DFT results

With r²SCAN, we obtain for TaSr2NO3 [No. 71] (+1.5% biaxial strain in the (001) plane) a volume of 15.1 Å³ per atom.